First-principles data

Calculations on Al4SSe5 (C2/m, monoclinic) with r2SCAN meta-GGA yield a reciprocal of the direction-averaged inverse hole effective mass of 0.806 m0. With r2SCAN meta-GGA, we obtain for In4SiO8 (C2/m, monoclinic) (at 16 gigapascals) (remark: doubtful) a reciprocal of the direction-averaged inverse hole effective mass of 4.314 m0. With r2SCAN meta-GGA, we obtain for RbCoC4O4 (I-4) a reciprocal of the direction-averaged inverse hole effective mass of 4.228 m0. Calculations on Pb2GeSe4 (P21/m, monoclinic) (lattice parameters set to Ba2GeSe4 values) with r2SCAN meta-GGA (remark: doubtful) yield a reciprocal of the direction-averaged inverse hole effective mass of 0.556 m0. Calculations on hexachlorobenzene (C6Cl6) (ε_biax = -0.5% in the (100) plane) with r2SCAN+D3(BJ) yield a reciprocal of the direction-averaged inverse hole effective mass of 3.166 m0, a strain energy of 0.108 meV atom⁻¹ and a mean in-plane stress (negative in compression) of -0.113 GPa. Calculations on Li5PO5 (C2/m) with HSE06 hybrid DFT (remark: doubtful) yield a reciprocal of the direction-averaged inverse hole effective mass of 1.991 m0. With rev-vdW-DF2, we obtain for InGa3S4 (R3m, rhombohedral) (at 4 gigapascals) a reciprocal of the direction-averaged inverse hole effective mass of 0.301 m0. With DFT (PBEsol), we obtain for Be4Mg2SeTe5 (Cm, monoclinic) (at 2 gigapascals) (remark: doubtful) a reciprocal of the direction-averaged inverse hole effective mass of 0.378 m0. Calculations on SrPbTeO6 (P312) with r2SCAN meta-GGA yield a reciprocal of the direction-averaged inverse hole effective mass of 4.539 m0, a GH of 41.27 GPa, a VRH-averaged elastic modulus E of 107.5 GPa, an elastic stiffness coefficient c11 of 199.5 GPa and an elastic stiffness coefficient c12 of 105.9 GPa. Calculations on Li3AsO4 (P-43n) (+1.5% biaxial strain in the (001) plane) with r2SCAN meta-GGA yield a reciprocal of the direction-averaged inverse hole effective mass of 1.828 m0, a median photon energy of the optical transitions of 10.79 eV, a strain energy of 2.015 meV atom⁻¹ and a mean in-plane stress (negative in compression) of 2.352 GPa. Calculations on LaCdPS (R-3m, rhombohedral) (+3.6% [0001]/[1-100] shear strain) with optB88-vdW yield a reciprocal of the direction-averaged inverse hole effective mass of 0.683 m0. With revTPSS, we obtain for GaB4N3P2 (R3m, rhombohedral) (remark: doubtful: the gap is so narrow that the bands may be inverted) a reciprocal of the direction-averaged inverse hole effective mass of 0.397 m0. With optB88-vdW, we obtain for K2LaYO4 (P2/m, monoclinic) a reciprocal of the direction-averaged inverse hole effective mass of 1.191 m0. Calculations on ZnSc2GeN4 (I-42m, tetragonal) with r2SCAN meta-GGA yield a reciprocal of the direction-averaged inverse hole effective mass of 2.775 m0. Calculations on Mg5ZnSe3Te3 (P3m1, trigonal) (ε_biax = -0.75% in the (11-20) plane) with DFT (PBEsol) yield a reciprocal of the direction-averaged inverse hole effective mass of 0.376 m0, a strain energy of 0.644 meV atom⁻¹ and a mean in-plane stress (negative in compression) of -0.456 GPa. Calculations on Ba2CdB2O6 (R-3m, rhombohedral) with WC yield a reciprocal of the direction-averaged inverse hole effective mass of 1.306 m0. Calculations on A-type Y2O3 (P-3m1) with DFT-LDA yield a reciprocal of the direction-averaged inverse hole effective mass of 0.882 m0. Calculations on C16H4F6P2Se2 (P-1, triclinic) with GLLB-SC yield a reciprocal of the direction-averaged inverse hole effective mass of 2.767 m0. With r2SCAN meta-GGA, we obtain for AgCNS (C2/c, monoclinic) (+2.25% [100]/[010] shear strain) a reciprocal of the direction-averaged inverse hole effective mass of 1.367 m0, a strain energy of 0.415 meV atom⁻¹ and a shear stress of 0.338 GPa. With r2SCAN meta-GGA, we obtain for CuAg3Hg2Si2S8 (P1, triclinic) (at 1.5 gigapascals) a reciprocal of the direction-averaged inverse hole effective mass of 0.681 m0. With DFT-LDA, we obtain for Y4N2STeSe (P-1) (P-1 order with 80% unlike pairs) a reciprocal of the direction-averaged inverse hole effective mass of 0.446 m0. Calculations on Pb3STe2 (Immm) (-1.5% biaxial strain in the (010) plane) with DFT (PBEsol) (remark: doubtful) yield a reciprocal of the direction-averaged inverse hole effective mass of 0.101 m0. With vdW-DF-cx, we obtain for Mg2CdZnO4 (P3m1, trigonal) ((0001) plane strained biaxially by +2.4%, remaining dimensions unchanged) a reciprocal of the direction-averaged inverse hole effective mass of 0.899 m0, a strain energy of 11.47 meV atom⁻¹ and a mean in-plane stress (negative in compression) of 5.584 GPa. Calculations on BaScCuSe3 (Cmcm, orthorhombic) (+3% axial strain in the [100] direction) with r2SCAN meta-GGA yield a reciprocal of the direction-averaged inverse hole effective mass of 0.489 m0, a strain energy of 6.263 meV atom⁻¹ and an applied uniaxial stress (σ > 0 for tension) of 2.800 GPa. Calculations on C26H10F2N4S2 (P-1, triclinic) (at 4 gigapascals) with DFT-LDA yield a reciprocal of the direction-averaged inverse hole effective mass of 1.438 m0. Calculations on Ba2SiTeSe3 (P21/m) with HSE06 hybrid DFT (remark: doubtful) yield a reciprocal of the direction-averaged inverse hole effective mass of 0.734 m0. Calculations on BaHfAs2O8 (P-3m1) with LMBJ yield a reciprocal of the direction-averaged inverse hole effective mass of 2.586 m0. Calculations on Li3ReO4 (Imm2, orthorhombic) with TASK (remark: doubtful) yield a reciprocal of the direction-averaged inverse hole effective mass of 0.833 m0. Calculations on NaLa2TaO6 (P21/c, monoclinic) (ε_biax = +1.6% in the (100) plane) with r2SCAN meta-GGA (remark: doubtful) yield a reciprocal of the direction-averaged inverse hole effective mass of 3.154 m0. Calculations on Na3TaSe4 (I-42m, tetragonal) (lattice parameters set to Na3TaS4 values) with DFT (PBEsol) yield a reciprocal of the direction-averaged inverse hole effective mass of 1.829 m0. With r2SCAN meta-GGA, we obtain for orthorhombic perovskite ZnGeO3 a reciprocal of the direction-averaged inverse hole effective mass of 3.252 m0 and a median photon energy of the optical transitions of 10.32 eV. With LAK, we obtain for CsAlS2 (R-3m) a reciprocal of the direction-averaged inverse hole effective mass of 0.796 m0.